Calculated properties

According to r2SCAN, a Nb2WRuO8(0 1 0) slab [Cmmm] (t_film = 3.4 Å) (remark: doubtful: a missing or small moment may come from starting with too little spin, or none) has a density of states within about 0.2 eV of the Fermi energy of 1.085 states/eV per atom. According to r2SCAN, the (110) surface of Y2CoZn [P4/mmm] (4.8 Å film) (remark: doubtful) has a density of states within about 0.2 eV of the Fermi energy of 1.002 states/eV per atom. According to r2SCAN+D3(BJ), a 2D form of Nb3Br8 (triniobium octabromide) [P-3m1] (1-layer) has a density of states within about 0.2 eV of the Fermi energy of 0.507 states/eV per atom. At the LDA level, the (0 0 1) surface plane of VP4 (vanadium tetraphosphide) [C2/c] (t_film = 8.1 Å) shows a density of states within about 0.2 eV of the Fermi energy of 0.599 states/eV per atom. According to HSE06, Ti3MoC4 [R-3m] has a density of states within about 0.2 eV of the Fermi energy of 0.188 states/eV per atom. According to rMS-RPBEl, the (10-11) surface plane of In2Se (indium(I) selenide) [P-3m1] (t_film = 8.9 Å) has a density of states within about 0.2 eV of the Fermi energy of 0.351 states/eV per atom. At the HSE06 level, TaRu3Si2 [P4/mmm] shows a density of states within about 0.2 eV of the Fermi energy of 0.463 states/eV per atom. According to mBEEF, the (010) surface of AgGa4Al3 [C2/m] (5.8 Å film) has a density of states within about 0.2 eV of the Fermi energy of 0.381 states/eV per atom. According to PBEsol, Mg2LaPd2 [I4/mmm] has a density of states within about 0.2 eV of the Fermi energy of 0.468 states/eV per atom, a Voigt–Reuss–Hill shear modulus of 19.21 GPa, a Young's modulus (Voigt–Reuss–Hill average) of 53.15 GPa, an elastic modulus C11 of 94.84 GPa, an elastic modulus C12 of 63.47 GPa and an elastic modulus C13 of 63.11 GPa. According to N12, a LaAuAs(11-20) slab [P6_3/mmc] (t_film = 8.8 Å) has a density of states within about 0.2 eV of the Fermi energy of 0.738 states/eV per atom. At the r2SCAN+SOC level, a Pt5Ge(1 1 0) slab [C2/m] (t_film = 13.4 Å) shows a density of states within about 0.2 eV of the Fermi energy of 0.766 states/eV per atom. According to HSE06, the (001) surface of La3GeS2 [Immm] (6.3 Å film) has a density of states within about 0.2 eV of the Fermi energy of 0.371 states/eV per atom.